* Fe2Si (P-3m1), -1% biaxial strain in the (0001) plane: PBEsol+DMFT largest lasting moment of a d shell in the paramagnet 2.279 μB, largest instantaneous moment of a d shell 2.557 μB
* Mn$_{2}$Mg$_{2}$S$_{3}$Se (Cm), +2% uniaxial strain along [001]: PBEsol+DMFT largest lasting moment of a d shell in the paramagnet 4.804 μB, largest instantaneous moment of a d shell 4.824 μB
* VCo4Ga3 (Cmmm), Cmmm order with 42% unlike pairs: PBEsol+DMFT largest lasting moment of a d shell in the paramagnet 0.394 μB, largest instantaneous moment of a d shell 1.799 μB, mass enhancement of the quasiparticles 1.670
* Nb$_{3}$B$_{4}$ (Immm), +1.2% uniaxial strain along [100]: PBEsol+DMFT largest lasting moment of a d shell in the paramagnet 0.008 μB, largest instantaneous moment of a d shell 1.683 μB, mass enhancement of the quasiparticles 1.065
* Fe3Ge (Pm-3m): PBEsol+DMFT largest lasting moment of a d shell in the paramagnet 1.755 μB, largest instantaneous moment of a d shell 2.312 μB
* AlCu$_{2}$Ni$_{3}$ (C2/m): PBEsol+DMFT largest lasting moment of a d shell in the paramagnet 0.073 μB, largest instantaneous moment of a d shell 0.966 μB, mass enhancement of the quasiparticles 1.342
* Fe6PtPdNi2 (P4mm), -4.5% biaxial strain in the (001) plane: PBEsol+DMFT largest lasting moment of a d shell in the paramagnet 2.380 μB, largest instantaneous moment of a d shell 2.668 μB
* Pt$_{9}$MnZr$_{2}$ (P4/mmm): PBEsol+DMFT largest lasting moment of a d shell in the paramagnet 4.217 μB, largest instantaneous moment of a d shell 4.290 μB
* SnCuO$_{2}$ (C2/m): PBEsol+DMFT largest lasting moment of a d shell in the paramagnet 0.836 μB, largest instantaneous moment of a d shell 0.936 μB
* Mn$_{2}$BaN$_{3}$ (Cmcm): PBEsol+DMFT largest lasting moment of a d shell in the paramagnet 0.517 μB, largest instantaneous moment of a d shell 1.998 μB, mass enhancement of the quasiparticles 1.556
* FeNi5 (C2/m): PBEsol+DMFT largest lasting moment of a d shell in the paramagnet 2.403 μB, largest instantaneous moment of a d shell 2.683 μB
* CuFeSi (Cmcm): PBEsol+DMFT largest lasting moment of a d shell in the paramagnet 0.827 μB, largest instantaneous moment of a d shell 1.874 μB, mass enhancement of the quasiparticles 2.140
* Ir$_{3}$FeV$_{2}$ (Cmmm): PBEsol+DMFT largest lasting moment of a d shell in the paramagnet 0.848 μB, largest instantaneous moment of a d shell 2.047 μB, mass enhancement of the quasiparticles 1.518
* RuY (Pm-3m): PBEsol+DMFT largest lasting moment of a d shell in the paramagnet 0.086 μB, largest instantaneous moment of a d shell 1.437 μB, mass enhancement of the quasiparticles 1.126
* Cu$_{5}$Mo (Cmmm), on the lattice of MoNi5: PBEsol+DMFT largest lasting moment of a d shell in the paramagnet 0.558 μB, largest instantaneous moment of a d shell 1.873 μB, mass enhancement of the quasiparticles 1.227
* RuCr$_{4}$ (I4/m): PBEsol+DMFT largest lasting moment of a d shell in the paramagnet 0.245 μB, largest instantaneous moment of a d shell 1.967 μB, mass enhancement of the quasiparticles 1.285
* Ni$_{2}$CaSb$_{2}$O$_{4}$Se$_{2}$ (I4/mmm): PBEsol+DMFT largest lasting moment of a d shell in the paramagnet 0.129 μB, largest instantaneous moment of a d shell 1.023 μB, mass enhancement of the quasiparticles 1.369
* PdMgO$_{3}$ (P6$_{3}$/mmc): PBEsol+DMFT largest lasting moment of a d shell in the paramagnet 0.000 μB, largest instantaneous moment of a d shell 1.099 μB
* 1T-Nb2CS2 (P-3m1): PBEsol+DMFT largest lasting moment of a d shell in the paramagnet 0.000 μB, largest instantaneous moment of a d shell 1.661 μB, mass enhancement of the quasiparticles 1.048
* CrV$_{2}$S$_{4}$Se$_{2}$ (P3m1), +0.75% biaxial strain in the (0001) plane: PBEsol+DMFT largest lasting moment of a d shell in the paramagnet 0.491 μB, largest instantaneous moment of a d shell 2.038 μB, mass enhancement of the quasiparticles 1.502
* Sr2Li2CoO2Se2 (I4/mmm): PBEsol+DMFT largest lasting moment of a d shell in the paramagnet 2.829 μB, largest instantaneous moment of a d shell 2.870 μB
* Ni$_{5}$AgCo$_{2}$ (P2): PBEsol+DMFT largest lasting moment of a d shell in the paramagnet 1.340 μB, largest instantaneous moment of a d shell 1.774 μB, mass enhancement of the quasiparticles 3.056
* Al$_{2}$CoSr (P2$_{1}$/m): PBEsol+DMFT largest lasting moment of a d shell in the paramagnet 0.156 μB, largest instantaneous moment of a d shell 1.340 μB, mass enhancement of the quasiparticles 1.226
* NiCo$_{3}$Fe$_{3}$ (Fmm2): PBEsol+DMFT largest lasting moment of a d shell in the paramagnet 2.064 μB, largest instantaneous moment of a d shell 2.482 μB